DFT results

Task: estimate the DFT-HSE06 result for a Te_As center in CuAu-I ordered In0.5Ga0.5As (No. 115) (alloy with ordered site occupancies, energetically preferred defect structure taken separately for each charge) (remark: not checked against measurements).
Answer: trace of the relaxation volume tensor for q = +1, EF at the VBM 14.9 Å^3, relaxation volume for q = +1, EF at the CBM 31.5 Å^3, linear strain dependence of the formation energy under in-plane biaxial tension on (001), defect charge +1, Fermi level pinned at the valence band edge -97 meV/%, formation energy change per unit tensile strain under uniaxial stress along [100] (tetragonal axes), lowest value over orientations, q = +1, EF at the valence band maximum -56 meV/% and formation energy change per unit tensile strain under uniaxial stress along [100] (tetragonal axes), highest value over orientations, q = +1, EF at the valence band maximum -39 meV/%

Task: estimate the DFT-r2SCAN result for Fe on Ga's site next to interstitial Be in wurtzite GaN (P63mc) (in its lowest form at each charge) (remark: not checked against measurements).
Answer: trace of the relaxation volume tensor for q = +2, EF at the VBM 8.3 Å^3, relaxation volume for q = +2, EF at the CBM 19.8 Å^3, linear strain dependence of the formation energy under in-plane biaxial tension on (001), defect charge +2, Fermi level pinned at the valence band edge -167 meV/%, rate of change of the formation energy with uniaxial-stress tensile strain along [100], q = +2, Fermi energy at the valence band edge, lowest value over orientations -61 meV/% and maximum strain derivative of the defect formation energy over orientations, uniaxial tension along [100], charge state +2, Fermi level at the VBM -47 meV/%

Q: What does DD-r²SCAN give for the (Si_Hf + Ta_Hf) complex in o-HfO2 (No. 29) (lowest-energy configuration for each charge state) (remark: not checked against measurements)?
A: The trace of the relaxation volume tensor for q = -1, EF at the VBM is 2.6 Å^3, the relaxation volume for q = -1, EF at the CBM is 0.7 Å^3, the linear strain dependence of the formation energy under in-plane biaxial tension on (001), defect charge -1, Fermi level pinned at the valence band edge is -170 meV/% and the ∂E_form/∂ε for [100] uniaxial loading with free lateral relaxation, tensile strain positive, charge -1, Fermi energy at the VBM is -61 meV/%.

Q: What does DFT-r2SCAN give for the (Cu_Zn + V_Zn) complex in cubic ZnS (in the lowest-lying minimum on its diffusion path) (remark: the pair may not be bound; an unsure charge correction; not checked against measurements)?
A: The trace of the relaxation volume tensor for q = -3, EF at the VBM is -11.0 Å^3 and the relaxation volume for q = -3, EF at the CBM is -39.1 Å^3.

Q: What does DD-r²SCAN give for the (O_F + O_F) complex in cubic CaF2 (lowest-energy configuration for each charge state) (remark: not checked against measurements)?
A: The defect relaxation volume for q = 0 is 2.5 Å^3, the lowest (most negative or least positive) strain derivative of the formation energy among defect orientations, (001) biaxial tension, q = 0 is -137 meV/%, the maximum dE_f/dε over defect orientations for biaxial tensile strain in the (001) plane, charge state 0 is 37 meV/%, the dE_f/dε for uniaxial stress ∥ [110] (ε > 0 in tension, q = 0, min. over orientations) is -80 meV/% and the strain sensitivity of the defect formation energy under [110] uniaxial tensile stress, signed maximum over orientations (q = 0) is 10 meV/%.

Task: estimate the DFT-r2SCAN result for the (Ca_Al + V_N) complex in AlN (lowest-energy configuration for each charge state) (remark: not checked against measurements).
Answer: defect relaxation volume for q = 0 8.8 Å^3, dE_f/dε for biaxial strain in the (001) plane, tension positive, q = 0 -224 meV/%, dE_f/dε for uniaxial stress ∥ [100] (ε > 0 in tension, q = 0, min. over orientations) -95 meV/% and strain sensitivity of the defect formation energy under [100] uniaxial tensile stress, signed maximum over orientations (q = 0) -49 meV/%

Task: estimate the DFT-r2SCAN result for the (Al_Zr + Ta_Zr) complex in monoclinic ZrO2 (lowest-energy configuration for each charge state) (remark: not checked against measurements).
Answer: trace of the relaxation volume tensor for q = -1, EF at the VBM -5.9 Å^3 and relaxation volume for q = -1, EF at the CBM -6.0 Å^3

Task: estimate the DFT-PBEsol result for a Zr_i center in θ-Al2O3 (No. 12) (in the lowest-lying minimum on its diffusion path) (remark: a rival form or path lies close; not checked against measurements).
Answer: trace of the relaxation volume tensor for q = +2, EF at the VBM 24.4 Å^3 and relaxation volume for q = +2, EF at the CBM 38.8 Å^3

Task: estimate the DFT-HSE06 result for a Bi_Zn center in ZnTe (lowest-energy configuration for each charge state) (remark: not checked against measurements).
Answer: defect relaxation volume for q = 0 27.6 Å^3, dE_f/dε for biaxial strain in the (001) plane, tension positive, q = 0 -76 meV/%, dE_f/dε for uniaxial stress ∥ [110] (ε > 0 in tension, q = 0, min. over orientations) -46 meV/% and strain sensitivity of the defect formation energy under [110] uniaxial tensile stress, signed maximum over orientations (q = 0) -28 meV/%

Q: What does DFT-HSE06 give for the (C_i + N_i) complex in 4H-SiC (lowest-energy configuration for each charge state) (remark: not checked against measurements)?
A: The trace of the relaxation volume tensor for q = +1, EF at the VBM is 18.4 Å^3, the relaxation volume for q = +1, EF at the CBM is 18.8 Å^3, the linear strain dependence of the formation energy under in-plane biaxial tension on (001), defect charge +1, Fermi level pinned at the valence band edge is -735 meV/%, the rate of change of the formation energy with uniaxial-stress tensile strain along [100], q = +1, Fermi energy at the valence band edge, lowest value over orientations is -435 meV/% and the maximum strain derivative of the defect formation energy over orientations, uniaxial tension along [100], charge state +1, Fermi level at the VBM is -4 meV/%.

Task: estimate the DFT-r2SCAN result for the (Ga_Si + Ga_Si) complex in quartz (SiO2) (No. 154) (lowest-energy configuration for each charge state) (remark: the pair may not be bound; not checked against measurements).
Answer: trace of the relaxation volume tensor for q = -2, EF at the VBM 16.2 Å^3, relaxation volume for q = -2, EF at the CBM -13.6 Å^3, linear strain dependence of the formation energy under in-plane biaxial tension on (001), defect charge -2, Fermi level pinned at the valence band edge -83 meV/%, rate of change of the formation energy with uniaxial-stress tensile strain along [100], q = -2, Fermi energy at the valence band edge, lowest value over orientations -49 meV/% and maximum strain derivative of the defect formation energy over orientations, uniaxial tension along [100], charge state -2, Fermi level at the VBM -26 meV/%

Task: estimate the DD-r²SCAN result for the (Sb_Si + C_i) complex in Si (lowest-energy configuration for each charge state).
Answer: trace of the relaxation volume tensor for q = -1, EF at the VBM 16.5 Å^3, relaxation volume for q = -1, EF at the CBM 19.2 Å^3, (dE_f/dε_∥)_min over orientations, (001) biaxial strain, tension positive, q = -1, EF = E_VBM -227 meV/%, maximum dE_f/dε over defect orientations for biaxial tensile strain in the (001) plane, q = -1, EF at the VBM 68 meV/%, rate of change of the formation energy with uniaxial-stress tensile strain along [110], q = -1, Fermi energy at the valence band edge, lowest value over orientations -111 meV/% and maximum strain derivative of the defect formation energy over orientations, uniaxial tension along [110], charge state -1, Fermi level at the VBM 65 meV/%

Task: estimate the DFT-r2SCAN result for N on O's site next to interstitial H in cubic Sc2O3 (Ia-3) (in its lowest form at each charge) (remark: not checked against measurements).
Answer: defect relaxation volume for q = 0 3.3 Å^3, lowest (most negative or least positive) strain derivative of the formation energy among defect orientations, (001) biaxial tension, q = 0 -55 meV/%, maximum dE_f/dε over defect orientations for biaxial tensile strain in the (001) plane, charge state 0 -22 meV/%, dE_f/dε for uniaxial stress ∥ [110] (ε > 0 in tension, q = 0, min. over orientations) -39 meV/% and strain sensitivity of the defect formation energy under [110] uniaxial tensile stress, signed maximum over orientations (q = 0) 3 meV/%

Task: estimate the DFT-r2SCAN result for the (F_O + P_Si) complex in zircon-type HfSiO4 (lowest-energy configuration for each charge state) (remark: not checked against measurements).
Answer: defect relaxation volume for q = 0 2.1 Å^3, dE_f/dε for biaxial strain in the (001) plane, tension positive, q = 0 12 meV/%, dE_f/dε for uniaxial stress ∥ [100] (ε > 0 in tension, q = 0, min. over orientations) -7 meV/% and strain sensitivity of the defect formation energy under [100] uniaxial tensile stress, signed maximum over orientations (q = 0) 19 meV/%

Task: estimate the DFT-r2SCAN result for interstitial He in zinc-blende GaP (F-43m) (in the lowest form on its migration path) (remark: not checked against measurements).
Answer: defect relaxation volume for q = 0 4.3 Å^3

Task: estimate the DFT-HSE06 result for the (N_Ge + V_Ge) complex in Ge (lowest-energy configuration for each charge state).
Answer: defect relaxation volume for q = 0 -34.2 Å^3, lowest (most negative or least positive) strain derivative of the formation energy among defect orientations, (001) biaxial tension, q = 0 169 meV/%, maximum dE_f/dε over defect orientations for biaxial tensile strain in the (001) plane, charge state 0 264 meV/%, dE_f/dε for uniaxial stress ∥ [110] (ε > 0 in tension, q = 0, min. over orientations) 7 meV/% and strain sensitivity of the defect formation energy under [110] uniaxial tensile stress, signed maximum over orientations (q = 0) 251 meV/%

Q: What does DFT-HSE06 give for a Rh_Sn center in rutile SnO2 (No. 136) (lowest-energy configuration for each charge state) (remark: not checked against measurements)?
A: The defect relaxation volume for q = 0 is -5.2 Å^3.

Q: What does DFT-r2SCAN give for F trapped at a vacancy of V in V2N (No. 162) (F coordinated by 3 V and 1 N) (remark: rough, from a coarse k-mesh)?
A: The V_rel is 1.2 Å^3.

Q: What does DD-r²SCAN give for a C_i center in GaAs (lowest-energy configuration for each charge state) (remark: the spin is unsure)?
A: The defect relaxation volume for q = 0 is 14.3 Å^3, the lowest (most negative or least positive) strain derivative of the formation energy among defect orientations, (001) biaxial tension, q = 0 is -134 meV/%, the maximum dE_f/dε over defect orientations for biaxial tensile strain in the (001) plane, charge state 0 is 38 meV/%, the dE_f/dε for uniaxial stress ∥ [110] (ε > 0 in tension, q = 0, min. over orientations) is -66 meV/% and the strain sensitivity of the defect formation energy under [110] uniaxial tensile stress, signed maximum over orientations (q = 0) is 59 meV/%.

Q: What does DFT-r2SCAN give for O trapped at a vacancy of Mo in MoP (P-6m2) (O next to 2 Mo and 4 P) (remark: rough, from a coarse k-mesh)?
A: The V_rel is 1.7 Å^3.

Q: What does DFT-r2SCAN give for a vacancy of Cd in zinc-blende CdTe (F-43m) (in its lowest form at each charge) (remark: not checked against measurements)?
A: The trace of the relaxation volume tensor for q = -2, EF at the VBM is -30.9 Å^3, the relaxation volume for q = -2, EF at the CBM is -56.5 Å^3, the linear strain dependence of the formation energy under in-plane biaxial tension on (001), defect charge -2, Fermi level pinned at the valence band edge is 51 meV/% and the ∂E_form/∂ε for [110] uniaxial loading with free lateral relaxation, tensile strain positive, charge -2, Fermi energy at the VBM is 26 meV/%.

Q: What does DFT-r2SCAN give for a Tc_Si center in zinc blende Si0.5Ge0.5 (alloy with ordered site occupancies, energetically preferred defect structure taken separately for each charge) (remark: not checked against measurements)?
A: The trace of the relaxation volume tensor for q = +1, EF at the VBM is 4.7 Å^3, the relaxation volume for q = +1, EF at the CBM is 1.9 Å^3, the linear strain dependence of the formation energy under in-plane biaxial tension on (001), defect charge +1, Fermi level pinned at the valence band edge is -32 meV/% and the ∂E_form/∂ε for [110] uniaxial loading with free lateral relaxation, tensile strain positive, charge +1, Fermi energy at the VBM is -15 meV/%.

Q: What does DD-r²SCAN give for B on Si's site next to Ge on Si's site in β-Si3N4 (P63/m) (in its lowest form at each charge) (remark: not checked against measurements)?
A: The defect relaxation volume for q = 0 is -2.5 Å^3.

Task: estimate the RPBE result for the (Pt_Ta + V_Ta) complex in theta-TaN (in the lowest-lying minimum on its diffusion path) (remark: not checked against measurements).
Answer: V_rel -0.6 Å^3